Simulation summary

HSE06 hybrid DFT predicts that Co₂Sn₃Te₃ in #148 has a theoretical energy band gap of 1.07 eV.
HSE06 hybrid DFT predicts that Rb₄NaVWO₄F₈ in #11 has a theoretical energy band gap of 4.72 eV.